DFT results

[DFT-PBE] scheelite-type GeO4Zr, (001) surface, 5.3 Å film: EA = 3.94 eV
[DFT-PBE] BiGeSbTe4, As on the Te site (next to 3 Bi and 3 Sb) in a sheet, 6.25% As: separation of the outermost nuclei along the surface normal = 11.20 Å, ⟨dNN⟩ (dopant site, 6-fold coordination) = 3.073 Å, ΔA_atom/A_atom = -0.966 %